At the N12-SX level, P(N) (next to 1 Al and 2 Si) in AlSrSiN₃ (P2₁) (1 in 24) shows a theoretical max. energy gap near EF of 4.247 eV and a theoretical occupied-unoccupied gap of 4.247 eV.